Task: estimate the GGA-PBEsol result for magnesium and hafnium co-doped AlN, hexagonal BN-like polymorph with planarity enforced, 16.7% and 16.7% of cation sites respectively (in-plane lattice fixed to that of wurtzite (0001) at -1% biaxial strain, one Al32Mg8Hf8N48 special quasirandom structure) (remark: not checked against measurements).
Answer: energy relative to the wurtzite film 290.3 meV per formula unit